compound, method, result
trigonal Si₃N₄(101̄0)/rhombohedral MgTiO₃(011̄2) heterojunction, r2SCAN+rVV10 with HSE06 band edges, valence offset (film less substrate) 2.04 eV; conduction offset (film less substrate) 2.91 eV
antifluorite Na₂Te(111)/hexagonal MoTe₂(0001) heterojunction, r2SCAN+rVV10 with HSE06 band edges, valence offset (film less substrate) 0.104 eV; conduction offset (film less substrate) 1.62 eV
InSe(0001) [P6₃/mmc]/hexagonal BaAgP(0001) stack, r2SCAN+rVV10, work of separation 0.479 J/m²; shortest distance across 3.21 Å; interface dipole 2.45 eV
F-43m ScPdSb(110) on Fd-3m ZnRh2O4(110), r2SCAN+rVV10, work of separation 3.58 J/m²; shortest distance across 2.01 Å; interface dipole -0.367 eV